{"compound": "CoNpGe", "space_group": "No. 2", "method": "r2SCAN meta-GGA", "electrons per atom (filled shells, Ge 4s)": 1.3, "band centre from the Fermi level (filled shells, Ge 4s) [eV]": -8.96, "electrons per atom (filled shells, Ge 4p)": 2.9, "band centre from the Fermi level (filled shells, Ge 4p) [eV]": -2.90}
{"compound": "Y2MgAl2", "space_group": "P4/mbm", "method": "r2SCAN meta-GGA", "electrons per atom (filled shells, Y 4d)": 2.2, "band centre from the Fermi level (filled shells, Y 4d) [eV]": -1.37, "electrons per atom (filled shells, Al 3p)": 2.6, "band centre from the Fermi level (filled shells, Al 3p) [eV]": -1.79}
{"compound": "Sr2GeSbTe5", "space_group": "No. 36", "method": "r²SCAN+rVV10", "electrons per atom (filled shells, Ge 4s)": 1.6, "band centre from the Fermi level (filled shells, Ge 4s) [eV]": -8.86, "electrons per atom (filled shells, Ge 4p)": 2.4, "electrons per atom (filled shells, Sb 5s)": 1.9, "band centre from the Fermi level (filled shells, Sb 5s) [eV]": -9.35, "electrons per atom (filled shells, Sb 5p)": 2.7}
{"compound": "PuMgK2Se4", "space_group": "No. 10", "method": "r²SCAN+rVV10", "electrons per atom (filled shells, K 3p)": 6.0, "band centre from the valence band top (filled shells, K 3p) [eV]": -13.26, "electrons per atom (filled shells, Pu 6d)": 2.4, "electrons per atom (filled shells, Pu 5f)": 5.1, "band centre from the valence band top (filled shells, Pu 5f) [eV]": -1.17, "electrons per atom (filled shells, Se 4p)": 4.9}
{"compound": "TlCaBiF6", "space_group": "P-31c", "method": "r2SCAN meta-GGA", "electrons per atom (filled shells, Bi 6p)": 1.0, "band centre from the valence band top (filled shells, Bi 6p) [eV]": -4.20, "electrons per atom (filled shells, F 2p)": 5.7, "band centre from the valence band top (filled shells, F 2p) [eV]": -2.93}
{"compound": "Ba8PtAg2Au", "space_group": "P2/m", "method": "r2SCAN meta-GGA", "electrons per atom (filled shells, Ba 5p)": 6.0, "band centre from the Fermi level (filled shells, Ba 5p) [eV]": -14.62, "electrons per atom (filled shells, Pt 5d)": 9.5, "band centre from the Fermi level (filled shells, Pt 5d) [eV]": -3.13, "electrons per atom (filled shells, Ag 4d)": 9.9, "band centre from the Fermi level (filled shells, Ag 4d) [eV]": -5.19}
{"compound": "Ga4ZnRh3Y2", "space_group": "No. 115", "method": "r2SCAN meta-GGA", "electrons per atom (filled shells, Y 4d)": 1.9, "band centre from the Fermi level (filled shells, Y 4d) [eV]": -2.57, "electrons per atom (filled shells, Rh 4d)": 8.4, "band centre from the Fermi level (filled shells, Rh 4d) [eV]": -2.57, "electrons per atom (filled shells, Zn 3d)": 9.9, "band centre from the Fermi level (filled shells, Zn 3d) [eV]": -7.57}
{"compound": "KCa12Si4O26S2F", "space_group": "No. 166", "method": "r2SCAN meta-GGA", "electrons per atom (filled shells, K 3p)": 6.0, "band centre from the valence band top (filled shells, K 3p) [eV]": -12.06, "electrons per atom (filled shells, Si 3p)": 0.9, "band centre from the valence band top (filled shells, Si 3p) [eV]": -3.73, "electrons per atom (filled shells, S 3p)": 1.2, "band centre from the valence band top (filled shells, S 3p) [eV]": -7.33}
{"compound": "ReCsCl6", "space_group": "No. 148", "method": "r²SCAN+rVV10", "electrons per atom (filled shells, Cs 5p)": 6.0, "band centre from the Fermi level (filled shells, Cs 5p) [eV]": -7.03, "electrons per atom (filled shells, Re 5d)": 4.8, "band centre from the Fermi level (filled shells, Re 5d) [eV]": -3.84, "electrons per atom (filled shells, Cl 3p)": 5.4, "band centre from the Fermi level (filled shells, Cl 3p) [eV]": -2.79}
{"compound": "PbTl2At4", "space_group": "No. 65", "method": "r²SCAN+rVV10", "electrons per atom (filled shells, Pb 6p)": 1.6, "band centre from the valence band top (filled shells, Pb 6p) [eV]": -2.99, "electrons per atom (filled shells, At 6p)": 5.2, "band centre from the valence band top (filled shells, At 6p) [eV]": -1.99}
{"compound": "TaTi4Bi7O21", "space_group": "No. 5", "method": "r2SCAN meta-GGA", "electrons per atom (filled shells, Bi 6s)": 1.8, "band centre from the valence band top (filled shells, Bi 6s) [eV]": -8.07, "electrons per atom (filled shells, Bi 6p)": 1.3, "band centre from the valence band top (filled shells, Bi 6p) [eV]": -3.65, "electrons per atom (filled shells, Ti 3d)": 2.0, "band centre from the valence band top (filled shells, Ti 3d) [eV]": -3.20}
{"compound": "FeGe2", "space_group": "No. 225", "method": "r2SCAN meta-GGA", "electrons per atom (filled shells, Fe 3d)": 6.8, "band centre from the Fermi level (filled shells, Fe 3d) [eV]": -2.91, "electrons per atom (filled shells, Ge 4s)": 1.5, "band centre from the Fermi level (filled shells, Ge 4s) [eV]": -9.02, "electrons per atom (filled shells, Ge 4p)": 2.7, "band centre from the Fermi level (filled shells, Ge 4p) [eV]": -4.12}
{"compound": "FeSc2Ge2", "space_group": "No. 12", "method": "r2SCAN meta-GGA", "electrons per atom (filled shells, Ge 4p)": 3.3, "band centre from the Fermi level (filled shells, Ge 4p) [eV]": -3.16}
{"compound": "RbCs2Ge2Cl7", "space_group": "No. 12", "method": "r²SCAN+rVV10", "electrons per atom (filled shells, Cs 5p)": 6.0, "band centre from the valence band top (filled shells, Cs 5p) [eV]": -8.26, "electrons per atom (filled shells, Rb 4p)": 6.0, "band centre from the valence band top (filled shells, Rb 4p) [eV]": -10.94, "electrons per atom (filled shells, Ge 4s)": 1.9, "band centre from the valence band top (filled shells, Ge 4s) [eV]": -6.49}
{"compound": "Sr2RhAl3", "space_group": "P63/mmc", "method": "r2SCAN meta-GGA", "electrons per atom (filled shells, Rh 4d)": 8.6, "band centre from the Fermi level (filled shells, Rh 4d) [eV]": -2.18, "electrons per atom (filled shells, Al 3p)": 2.5, "band centre from the Fermi level (filled shells, Al 3p) [eV]": -2.29}
{"compound": "U2KSe6", "space_group": "No. 71", "method": "r²SCAN+rVV10", "electrons per atom (filled shells, K 3p)": 6.0, "band centre from the Fermi level (filled shells, K 3p) [eV]": -14.09, "electrons per atom (filled shells, U 6d)": 2.4, "electrons per atom (filled shells, U 5f)": 2.8, "band centre from the Fermi level (filled shells, U 5f) [eV]": -0.90, "electrons per atom (filled shells, Se 4p)": 4.3}
{"compound": "In3RuLa8", "space_group": "No. 186", "method": "r2SCAN meta-GGA", "electrons per atom (filled shells, In 5s)": 1.2, "band centre from the Fermi level (filled shells, In 5s) [eV]": -5.33, "electrons per atom (filled shells, In 5p)": 2.2, "band centre from the Fermi level (filled shells, In 5p) [eV]": -1.30}
{"compound": "Mn5FeP6O24", "space_group": "No. 1", "method": "r²SCAN+U", "electrons per atom (filled shells, O 2p)": 5.1, "band centre from the valence band top (filled shells, O 2p) [eV]": -3.79}
{"compound": "TaTiGe2As2", "space_group": "No. 99", "method": "r2SCAN meta-GGA", "electrons per atom (filled shells, Ge 4p)": 2.8, "electrons per atom (filled shells, As 4s)": 1.6, "band centre from the Fermi level (filled shells, As 4s) [eV]": -11.11, "electrons per atom (filled shells, As 4p)": 3.5, "band centre from the Fermi level (filled shells, As 4p) [eV]": -3.36}
{"compound": "Mg3Sr4F14", "space_group": "No. 189", "method": "r2SCAN meta-GGA", "electrons per atom (filled shells, F 2p)": 5.8, "band centre from the valence band top (filled shells, F 2p) [eV]": -1.08}
{"compound": "ErHSe", "space_group": "No. 187", "method": "r2SCAN meta-GGA", "electrons per atom (filled shells, Er 5d)": 2.0, "electrons per atom (filled shells, H 1s)": 1.2, "band centre from the valence band top (filled shells, H 1s) [eV]": -3.52, "electrons per atom (filled shells, Se 4p)": 4.6, "band centre from the valence band top (filled shells, Se 4p) [eV]": -2.71}
{"compound": "RhCa7N6", "space_group": "No. 72", "method": "r2SCAN meta-GGA", "electrons per atom (filled shells, Rh 4d)": 7.3, "band centre from the valence band top (filled shells, Rh 4d) [eV]": -3.78, "electrons per atom (filled shells, N 2p)": 4.6, "band centre from the valence band top (filled shells, N 2p) [eV]": -2.03}
{"compound": "Ru10Mo3Sc3B4", "space_group": "No. 38", "method": "r2SCAN meta-GGA", "electrons per atom (filled shells, B 2p)": 2.4, "band centre from the Fermi level (filled shells, B 2p) [eV]": -4.17}
{"compound": "LiNa2As", "space_group": "No. 194", "method": "r2SCAN meta-GGA", "electrons per atom (filled shells, As 4s)": 1.7, "band centre from the valence band top (filled shells, As 4s) [eV]": -9.22, "electrons per atom (filled shells, As 4p)": 4.8, "band centre from the valence band top (filled shells, As 4p) [eV]": -1.10}